Computed values

compound  space group  system  method  result  lab value
reidite (ZrSiO4)  I41/a  +2% biaxial strain in the (100) plane, other dimensions held  GGA-PBEsol  lowest q = 0 optical phonon frequency ν_opt (minus sign if imaginary) 181.4 1/cm; mean high-frequency relative permittivity 4.631; directionally averaged long-wavelength refractive index 2.152  unstrained ZrSiO4 (phase not stated): electronic permittivity = 3.8 (from refractive index squared); unstrained ZrSiO4 (zircon, I41/amd): refractive index = 1.95 (average value)
Al₂SeS  P6̄m2, hexagonal  -  PBE+D3(BJ)  lowest q = 0 optical phonon frequency ν_opt (minus sign if imaginary) 25.54 1/cm  -
K₂ClBr  R3̄m, rhombohedral  -  BLYP  lowest q = 0 optical phonon frequency ν_opt (minus sign if imaginary) 73.86 1/cm; mean high-frequency relative permittivity 2.340  -
Sc₂LaS₄Br  P4/mmm, tetragonal  -  MACE-MPA-0 (machine-learned potential)  lowest q = 0 optical phonon frequency ν_opt (minus sign if imaginary) 10.83 1/cm  -
Ti₂SrBaO₆  Amm2, orthorhombic  ε_biax = +2.4% in the (001) plane  GGA-PBEsol  lowest q = 0 optical phonon frequency ν_opt (minus sign if imaginary) -201.6 1/cm  -
graphite (C)  P63/mmc  +1% biaxial strain in the (0001) plane, other dimensions held  r²SCAN+rVV10  lowest q = 0 optical phonon frequency ν_opt (minus sign if imaginary) 46.98 1/cm  -
Ni₃Zr₃Sb₄  I4̄3d, cubic  under an applied pressure of 5 GPa  r²SCAN  lowest q = 0 optical phonon frequency ν_opt (minus sign if imaginary) 96.84 1/cm  -
NaAgO  R3m  -  MACE-MPA-0 (machine-learned potential)  lowest q = 0 optical phonon frequency ν_opt (minus sign if imaginary) 36.45 1/cm  -